Calculated properties

At the PBEsol level, Ag4Pd5Pt in P4/mmm shows a near-Fermi-level density of states (DOS, window half-width ≈ 0.4 eV) of 0.867 states/eV per atom.